## BaGe7P12 (R-3), Pb substituting for Ge (6-fold site), 14.3% Pb
HSE results
lattice constant a: 12.90 Å
c lattice constant: 9.363 Å
average of the 6 shortest interatomic distances from the doping site: 2.764 Å
change in cell volume per atom: 3.595 %

## Ba4AsBr5 (Immm), (100) surface, 9.7 Å film
WC results
ionization potential (IP): 3.24 eV

## HfSi2 (C2/c), Ni substituting for Hf, 1 in 10
MACE-MPA-0 (machine-learned potential) results
substitution energy E_sub: 2.56 eV

## BaAgF6 (C2/m, No. 12), (010) slab, 3.8 Å thick film
r²SCAN+D3(BJ) results
density of states within about 0.2 eV of the Fermi energy: 0.397 states/eV per atom

## SrIn2N2 (P6_3/mmc, No. 194), neutral Sr monovacancy, simulation box of 40 atoms
r²SCAN results
remark: doubtful: the moment doesn't fit the electron count, so bands are partly filled on this k-mesh
cell spin magnetic moment: 1.125 Bohr magnetons
maximum spin magnetic moment on a single atom: 0.089 Bohr magnetons

## ordered Ta0.125Nb0.875P (Amm2, No. 38), neutral Nb monovacancy (site 4 of 5), 32-atom supercell, referenced to the pure elements
WC results
remark: doubtful: it includes the strain energy of another functional's geometry
E_f: 4.74 eV

## MgTi2Pt2 (P4/mbm), (100) surface, 3.8 Å film
r²SCAN+SOC results
theoretical band gap: 0.00 eV

## La3P2 (R-3m)
r²SCAN results
lattice constant a: 4.219 Å
c lattice constant: 31.76 Å

## IrRh2Pt (P4/mmm, No. 123), (110) slab, 7.6 Å thick film
LDA results
remark: doubtful: it includes the strain energy of another functional's geometry
surface formation energy: 3.30 J m⁻²

## Y3PAs2 (C2/m, No. 12)
r²SCAN results
lattice constant a: 7.073 Å
lattice constant b: 4.085 Å
c lattice constant: 10.01 Å
volumetric mass density: 5.140 g/cc
average nearest-neighbor distance ⟨dNN⟩: 2.880 Å
As–neighbour distance averaged over the 6 closest atoms: 2.903 Å

## Hg4SrZn3O8 (R-3m, No. 166)
HSE results
heat of formation: -0.99 eV/atom

## Ba2ThS6 (P4_2/nmc, No. 137), (100) slab, 8.2 Å thick film
HISS results
remark: doubtful: it includes the strain energy of another functional's geometry
surface formation energy: 0.52 J m⁻²

## Mg3CdZn4S8 (P3m1)
DSH results
theoretical widest gap in the density of states around EF: 3.636 eV
theoretical energy separation between the highest filled and lowest empty states: 3.636 eV

## ordered FeNi5As0.5P0.5 (I4/mmm, No. 139)
PET-OMat-S (machine-learned potential) results
volume: 11.8 Å^3/atom

## Ti4SiC2As (P-6m2, No. 187), (11-20) slab, 7.7 Å thick film
vdW-DF3-opt1 results
theoretical band gap: 0.00 eV

## IrCo7Si8 (R3, No. 146), Co-site Mn (site 3 of 3), on 1 of 14 sublattice sites
BEEF-vdW results
remark: doubtful: it includes the strain energy of another functional's geometry
substitution energy E_sub: 0.50 eV